At the r²SCAN level, the 99Ru Mössbauer spectrum of La2Mg17Ru4 (I-42m) shows an isomeric shift of ruthenium referred to Ru metal of -0.38 mm/s, a Ru quadrupole coupling constant of 1.01 mm/s, an electric field gradient Vzz at Ru of 13.0 ×10²¹ V/m² and an asymmetry parameter of the electric field gradient at Ru of 0.04.
At the r²SCAN level, Sc2MgPd4Ga (R-3m) shows a Mg quadrupolar coupling constant CQ (absolute value) of 0.286 MHz, a highest-frequency Mg NQR line of 0.086 MHz, an electric field gradient Vzz at Ga of -0.12 ×10²¹ V/m², an asymmetry parameter of the electric field gradient at Ga of 0.00, a Ga quadrupolar coupling constant CQ (absolute value) of 0.488 MHz and a highest-frequency Ga NQR line of 0.244 MHz.
According to r²SCAN, Bi2Pd3S2 (I2_13, No. 199) has a density of states at the Fermi level with spin-orbit coupling of 0.25 per eV per atom.
At the r²SCAN level, Ru2ScY2 (Immm, No. 71) shows a computed energy gap of 0.0 eV.
At the r²SCAN level, Sn4InAg3Ba2 (P-4m2, No. 115) shows a density of states at the Fermi level with spin-orbit coupling of 0.42 per eV per atom.
According to r²SCAN, Cs2PO3F (Pnma, No. 62) has an avg. Bader vol. (Cs) of 35.4 Å³, an avg. Bader vol. (P) of 3.0 Å³, an avg. Bader vol. (O) of 18.5 Å³ and an avg. Bader vol. (F) of 17.3 Å³.
According to r²SCAN+rVV10, PaAt4 (C2/m) has an enthalpy of formation of -0.8 eV per atom.
At the HSE level, Ac2ZnRhO6 (P21/c) shows a computed lowest direct bandgap of 1.58 eV.
According to r²SCAN, BaPd(NO2)4·H2O (P2_1/c, No. 14) has an occupation n_5p per Ba atom of 6.0, a normalized first moment of the occupied Ba 5p projected density of states about the VBM of -11.23 eV, an occupation n_4d per Pd atom of 8.7, a normalized first moment of the occupied Pd 4d projected density of states about the VBM of -2.06 eV, an occupation n_2p per N atom of 2.5 and a normalized first moment of the occupied N 2p projected density of states about the VBM of -7.67 eV.
According to r²SCAN+U, Na4NiTeO6 (P-1) has an enthalpy of formation of -1.7 eV per atom.
At the r²SCAN+rVV10 level, Sr2BaSbN (P4/mmm, No. 123) shows a density of states at the Fermi level with spin-orbit coupling of 0.02 per eV per atom.
According to r²SCAN+U, K2FeF5 (C2/m) has a stiffness coefficient c11 of 82.9 GPa, a stiffness coefficient c12 of 30.4 GPa, a stiffness coefficient c13 of 19.8 GPa, a stiffness coefficient c22 of 79.2 GPa, a stiffness coefficient c23 of 21.8 GPa and a stiffness coefficient c33 of 60.4 GPa.
At the r²SCAN+rVV10 level, CaPdBi2 (Cmcm) shows a shortest Pd–Bi distance of 2.87 Å and a shortest Ca–Pd distance of 3.21 Å.
According to r²SCAN, Pt2RuNb (P4/mmm, No. 123) has a Nb 4d projected DOS at the Fermi level (states/eV per Nb atom) of 0.31, a Ru 4d projected DOS at the Fermi level (states/eV per Ru atom) of 1.02 and a Pt 5d projected DOS at the Fermi level (states/eV per Pt atom) of 0.62.
According to r²SCAN, Ga4PtIrSc2 (Amm2, No. 38) has a mean atomic volume of 17 Å³/atom.
At the r²SCAN level, Zr2Al3 (P4/m) shows a shortest Zr–Al distance of 2.81 Å and an Al–Al nearest-neighbor distance of 2.88 Å.
According to r²SCAN, Nb5SrO13 (Pbcm, No. 57) has a net spin moment of 0.1 Bohr magnetons per atom.
At the r²SCAN level, SrIr4In8 (I4/mmm) shows an unscreened Drude plasma energy of 4.18 eV, an unscreened plasma energy (minimum over polarisation directions) of 3.36 eV, a lowest plasmon energy ħω_pl of 12.94 eV, a localised surface plasmon Q factor (−ε1/ε2) for 633 nm light of 0.23, a fraction of incident sunlight absorbed by an opaque specimen of 41 % and a visible light transmittance of a 10 nm film of 43 %.
According to r²SCAN+rVV10 shifted to the HSE06 gap, In2BaTe4 (Cccm, No. 66) has a n∞ of 2.74, an ion-clamped dielectric constant of 7.51, an index of refraction n for 589 nm light of 3.14, a long-wavelength birefringence of 0.271, an optical anisotropy Δn (589 nm) of 0.380 and a photon energy at which the direct absorption coefficient reaches 1 μm⁻¹ of 2.52 eV.
At the r²SCAN+U+rVV10 level, CsRbMn2Cl6 (P63/mmc) shows an E_above_hull of 0.0 meV atom⁻¹ and a crystal density of 3.36 g/cc.
According to r²SCAN, NiMnLaSi2 (I-4m2, No. 119) has a logarithmic volume derivative of the magnetic moment of 0.59 and a bulk modulus of elasticity of 108 GPa.
At the r²SCAN+U level, Cr3Tl2NaF12 (C2/m, No. 12) shows a Cr spin moment magnitude (with SOC) of 2.37 Bohr magnetons.
According to r²SCAN, BaCu2P2O8 (P-1, No. 2) has a stiffness coefficient c11 of 187 GPa, a stiffness coefficient c12 of 68.8 GPa, a stiffness coefficient c13 of 43.2 GPa, a stiffness coefficient c22 of 125 GPa, a stiffness coefficient c23 of 40.9 GPa and a stiffness coefficient c33 of 77.0 GPa.
At the HSE level, FeLa3SiS7 (P6_3, No. 173) shows a computed lowest direct bandgap of 0.97 eV.